{"formula": "atomic F adsorbed on bare hexagonal La2O3(0001)", "case": "θ = 0.83 nm⁻²", "xc": "r²SCAN+rVV10", "shortest bond from adsorbate F to surface La [Å]": 2.39}